r2SCAN+rVV10 run on AlN(10-10) with Al-NH2 and N-H surface groups, one on each top Al and N atom, reaction N-H* + AlMe3 → N-AlMe2* + CH4 (first ligand exchange), surface cell area 0.93 nm² (remark: other bonds change too) finished: d(H–C) at the TS (bond formed) = 1.44 Å, d(Al–N) at the TS (bond formed) = 1.86 Å, d(N–H) at the TS (bond cleaved) = 1.32 Å, d(Al–C) at the TS (bond cleaved) = 2.16 Å, lower bound on the TS imaginary frequency = 1123 cm⁻¹